DFT results

colquiriite-type LiCaCrF6 by r2SCAN+U → bulk modulus 71 GPa
CdGa2SnAs4 (I-4) by DFT (r2SCAN) → bulk modulus 63 GPa
tantalum tungsten silicide (TaW4Si10) (I4/mmm) by DFT (r2SCAN) → bulk modulus 226 GPa
aluminum tantalum oxide (AlTa3O9) (C2/c) by DFT (r2SCAN) → bulk modulus 54 GPa
yttrium aluminum nitride (YAl2N3) (Cmc21) by DFT (r2SCAN) → bulk modulus 176 GPa
zirconium nickel phosphide (Zr2Ni3P4) (P-4m2) by DFT (r2SCAN) → bulk modulus 175 GPa
SnTaS2 (P63/mmc) by r2SCAN+rVV10 → bulk modulus 84 GPa
tetragonal Ca3Mn2O7 by DFT (r2SCAN) → bulk modulus 173 GPa